Calculated properties

reaction of the HF2⁻ anion with SiH2(OH)–Ge(GeH3)3 (model compound for SiGe) that cleaves the Si–Ge linkage in water, 3 additional explicit water molecules, 1 M etchant, associative mechanism by ωB97M-V/SMD//B3LYP-D4 (remark: this method missed its lab check; the change with temperature is unreliable; ωB97M-V's barriers for Ge and SiGe are far above those from measured etch rates) -> Gibbs free energy barrier at 80 °C (largest rise from the reactants or any preceding minimum) 62.4 kJ mol⁻¹, log10 of the reaction rate per bond in 1/s from the Eyring equation at 80 °C with 1 M etchant 3.6
the gas-phase insertion TiI4 + SiF2 → Ti(SiF2I)I3 by ωB97X-D3(BJ) (remark: the bond is only partly broken in the product) -> molar reaction entropy ΔrS at T = 298 K and p = 1 bar -150.6 J/(mol K), zero-point energy correction to the reaction enthalpy 6.3 kJ mol⁻¹
Ta2N (P-31m, trigonal), Mo dissolved, chemical potentials bounded by the elemental phases or spontaneous vacancy formation, competing compounds not considered by optB86b-vdW on r²SCAN geometries (remark: not checked against measurements; a lower, disordered structure isn't counted; this route is in doubt) -> equilibrium interstitial diffusion activation energy Q in the Ta-rich limit, measured from its lowest-energy site 7.90 eV, equilibrium interstitial diffusion activation energy Q in the N-rich limit, measured from its lowest-energy site 9.44 eV
Si on Mo's site in a stack of amorphous Al2O3 between Mo(110) electrodes with 6.2 more O per nm², in the electrode's outer plane at interface 1, at a site bonded to 6 Mo + 3 O, 8.9×10¹³ per cm² by LAK (remark: one site in one model; not checked against measurements) -> formation energy at the electrode's Fermi level (against Si and bcc Mo) -0.01 eV
Mo6 cluster adsorbed on monolayer MoTe2, adsorption only, no surface reaction by PBEsol (remark: the same calculation in r2SCAN+rVV10 missed its lab check; rests on an intact structure that is metastable against reacting with the surface) -> energy of the heaped or upright form less the flat-lying form -2.34 eV
substitutional Sn at a lattice site 2.2 Å below the stepped Rh(211) surface by BEEF-vdW on rescaled rev-vdW-DF2 geometries (remark: the same calculation in rev-vdW-DF2 missed its lab check on pure metals) -> substitutional defect formation energy with chemical potentials from solid α-Sn and solid Rh -0.88 eV, segregation energy relative to the equivalent site 4.5 Å below the surface (negative if this site is favored) -0.39 eV
amorphous In-Ga-Zn oxide (In:Ga:Zn = 1:2:1), O atom (bonded to 3 Ga at 1.88 to 1.90 Å), defect-free, quenched sample 4 by HSE06 on r²SCAN geometries (remark: such values missed their lab check; a learned potential made the glass) -> ¹⁷O C_Q 4.70 MHz
gaseous Si(GeH3)(OMe)3, name: (germyl)trimethoxysilane by ωB97X-D3(BJ) -> ZPVE 4.170 eV
amorphous HfO2 with 6.7 OH per nm², reaction O-[C3H9Si]* + Hf(NEtMe)4 → O-Hf(NEtMe)3* + [C3H9Si]NEtMe (Hf(NEtMe)4 = tetrakis(ethylmethylamido)hafnium) at a full inhibitor layer of (dimethylamino)trimethylsilane (bound by SiMe3(NMe2) + H* → SiC3H9* + C2H7N; 2.5 per nm²), 1.19 nm² cell by r²SCAN+rVV10 (remark: not checked against measurements; one patch of a glass that a learned potential made) -> ETS relative to the separated reactants 2.22 eV, Ea from the adsorbed state 3.19 eV, ΔEr for forming the adsorbed products from the non-interacting reactants 0.16 eV, reaction energy between isolated reactants and isolated products -0.58 eV
GaN, Ti_i center by HSE06 (remark: a lower state may be missing; this method missed its lab check on levels) -> zero-phonon transition energy for hole capture by the q = +2 defect 1.89 eV, relaxation energy for hole capture in charge state +2 0.83 eV, average phonon energy ⟨ħω⟩ for hole trapping at a defect of charge +2 61 meV, classical barrier for nonradiative hole capture in charge state +2 0.34 eV, PL band maximum ħω_max for radiative capture of a VBM hole in charge state +2 1.06 eV, photoluminescence linewidth at room temperature for recombination of a valence-band hole with the defect in charge state +2 0.58 eV
Ni5Al3 (Cmmm, orthorhombic), Al_i center, cell chosen so that a < b by r²SCAN + transition-state theory with r²SCAN vibrations (remark: this method missed its lab check on diffusion in compounds; its lowest form is Al on Ni's site plus Ni interstitial; a lower path may exist) -> log10(D_defect,b / cm² s⁻¹) at 300 °C -14.9
Si–O bond cleavage in Si(OH)2F-OSiH3 (SiO2 cluster model) by acetic acid in aqueous solution, 3 additional explicit water molecules, 1 M etchant, associative mechanism by LC-ωPBE-D3(BJ)/SMD//B3LYP-D4 (remark: this method missed its lab check; the change with temperature is unreliable) -> log10 of the reaction rate per bond in 1/s from the Eyring equation at 80 °C with 1 M etchant -1.0